Calculated properties

We ran r2SCAN+rVV10 on a (310)-oriented BiAuNa₂ surface (Cmcm) (Bi termination above Na) and found that its surface energy γ is 0.50 J m-2.